Computed values

orthorhombic SbAsTe<sub>3</sub> (space group No. 62), nanosheet, 2 layers by rVV10 → cleavage energy 0.48 J/m²
orthorhombic ordered Cd<sub>0.25</sub>Zn<sub>0.75</sub>Se<sub>0.75</sub>Te<sub>0.25</sub> (space group No. 44) by PET-OMat-S (machine-learned potential) → E<sub>f</sub> -0.61 eV/atom
Li2SiO3 (space group Cmc21), (110) surface, 14.0 Å film by DFT-r2SCAN → E<sub>vac</sub> − E<sub>VBM</sub> 6.05 eV
FInO3Se (space group P-1, no. 2), (001)-oriented surface, film 19.6 angstroms in thickness by DFT-PBEsol → specific surface energy 0.28 J/m²
orthorhombic Pd<sub>4</sub>Au (space group No. 71) by vdW-DF-cx → density of states within about 0.2 eV of the Fermi energy 1.859 states/eV per atom
Sc2Co2Si (space group Immm) by DFT-r2SCAN → E<sub>f</sub> -0.52 eV/atom
hexagonal BaSi<sub>4</sub>O<sub>9</sub> (space group No. 188) by DFT-HSE06 → E<sub>f</sub> -2.98 eV/atom
TaIrSi (space group Pnma), W substituting for Ta, 1 in 8 by DFT-r2SCAN → substitution energy E<sub>sub</sub> 1.49 eV
rhombohedral TlSnCl<sub>3</sub> (space group No. 148), In incorporated on the Sn sublattice (InSn), 1 in 6 by DFT-HSE06 (remark: doubtful: it includes the strain energy of another functional's geometry) → substitution energy E<sub>sub</sub> 0.68 eV
monoclinic Ba<sub>3</sub>CuIn (space group No. 12) by DFT-r2SCAN → volume 43.0 Å³/atom
trigonal ZrNbMn<sub>4</sub> (space group No. 164), (10-10) facet, 12.5 Å film by r²SCAN+rVV10 → work function 3.99 eV
orthorhombic TaPt<sub>2</sub>Ni (space group No. 59), (100) facet, 8.8 Å film by DFT-r2SCAN → average nearest-neighbour interatomic distance 2.604 Å, vertical distance between the film's topmost and bottommost nuclei 6.690 Å, shortest interatomic distance d<sub>min</sub> 2.542 Å
tetragonal ordered Mg<sub>0.2</sub>Cd<sub>0.4</sub>Hg<sub>0.4</sub>Se (space group No. 119), (100) facet, 4.3 Å film by mTASK → electron affinity 3.33 eV
monoclinic La<sub>3</sub>Y<sub>5</sub>O<sub>12</sub> (space group No. 6) by MACE-MPA-0 (machine-learned potential) → G<sub>H</sub> 45.63 GPa, E<sub>VRH</sub> 121.4 GPa, maximum phonon frequency at Γ (simulation cell) 557.2 cm-1, mixing enthalpy with respect to Pnma Y<sub>2</sub>O<sub>3</sub> and Pnma La<sub>2</sub>O<sub>3</sub> 18.61 meV per atom, VRH Poisson's ratio 0.330, longitudinal sound velocity v<sub>l</sub> (polycrystalline) 5.418 km/s
orthorhombic CsB<sub>3</sub>H<sub>8</sub> (space group No. 63), neutral H vacancy (VH) (site 2 of 3), 72-atom cell by DFT-HSE06 → computed largest gap near E<sub>F</sub> 2.576 eV, computed E<sub>LUMO</sub> − E<sub>HOMO</sub> 2.358 eV, net spin magnetisation per cell 1 Bohr magnetons, highest spin magnetic moment among all atomic sites 0.100 Bohr magnetons
orthorhombic La<sub>2</sub>Cu<sub>5</sub>Au (space group No. 38) by DFT-PBEsol → computed electronic band gap 0.00 eV
Ag (space group Fm-3m), Ge substituting for Ag, 1 in 27 by MACE-MPA-0 (machine-learned potential) → substitution energy E<sub>sub</sub> 0.31 eV
Sn2Pt2SSe7 (space group P1), neutral S-on-Sn antisite, 36-atom cell by HSE12s → computed largest gap near E<sub>F</sub> 1.053 eV, computed E<sub>LUMO</sub> − E<sub>HOMO</sub> 1.053 eV
tetragonal Ga<sub>8</sub>As<sub>5</sub>N<sub>3</sub> (space group No. 139) by SCAN+rVV10 (remark: doubtful: it includes the strain energy of another functional's geometry) → mixing enthalpy with respect to Fm-3m GaN and Fm-3m GaAs 438.1 meV per atom
tetragonal Rb<sub>2</sub>SiH<sub>5</sub>F (space group No. 107), neutral H vacancy (VH) (site 1 of 2), 36-atom cell by DFT-HSE06 → computed largest gap near E<sub>F</sub> 1.849 eV, computed E<sub>LUMO</sub> − E<sub>HOMO</sub> 1.754 eV, net spin magnetisation per cell 1 Bohr magnetons, highest spin magnetic moment among all atomic sites 0.132 Bohr magnetons
Pb3CdSnTe5 (space group Cm) by DFT-HSE06 → shortest interatomic distance d<sub>min</sub> 3.079 Å
tetragonal Ir<sub>4</sub>RhAl<sub>5</sub> (space group No. 123), (110) facet, 6.3 Å film by DFT-PBEsol (remark: doubtful) → density of states within about 0.2 eV of the Fermi energy 0.474 states/eV per atom
tetragonal SbVO<sub>4</sub> (space group No. 109), neutral O vacancy (Vac<sub>O</sub>) (next to 2 Sb and 1 V), 24-atom cell, from the pure elements by r²SCAN+D3(BJ) → E<sub>form</sub> 3.99 eV
cubic Nb<sub>3</sub>Ir (space group No. 223), As incorporated on the Ir sublattice (AsIr), 1 in 8 by DFT (LDA) → density of states within about 0.4 eV of the Fermi energy 0.786 states/eV per atom
monoclinic BeP<sub>2</sub> (space group No. 14), (100) facet, 7.9 Å film by DFT-HSE06 → E<sub>vac</sub> − E<sub>VBM</sub> 5.56 eV
rhombohedral CuCrS<sub>2</sub> (space group No. 160), (11-20) facet, 3.5 Å film by SCAN (remark: doubtful: it includes the strain energy of another functional's geometry) → specific surface energy 0.66 J/m²
tetragonal Rb<sub>2</sub>TeBr<sub>6</sub> (space group No. 87), (101) facet, 18.6 Å film by rSCAN → electron affinity 3.84 eV
monoclinic Fe<sub>2</sub>Nb<sub>2</sub>O<sub>7</sub> (space group No. 12), (010) facet, 8.1 Å film by HSEsol → highest spin magnetic moment among all atomic sites 3.509 Bohr magnetons
tetragonal Mg<sub>4</sub>PtCu (space group No. 97), (100) facet, 12.8 Å film by v2-sregTM (remark: doubtful) → density of states within about 0.2 eV of the Fermi energy 0.353 states/eV per atom
monoclinic ordered Si<sub>0.5</sub>Ge<sub>2.5</sub>N<sub>4</sub> (space group No. 6), neutral antisite Si on the Ge sublattice (SiGe) (site 5 of 5), 28-atom cell by DFT-HSE06 → computed largest gap near E<sub>F</sub> 4.143 eV, computed E<sub>LUMO</sub> − E<sub>HOMO</sub> 4.143 eV
orthorhombic TiIr<sub>2</sub>Al<sub>8</sub> (space group No. 71) by DFT-HSE06 → G<sub>H</sub> 96.79 GPa, E<sub>VRH</sub> 236.8 GPa, VRH Poisson's ratio 0.224
monoclinic MgBe<sub>2</sub>Te<sub>3</sub> (space group No. 9), (010) facet, 6.3 Å film by DFT-HSE06 → electron affinity 3.34 eV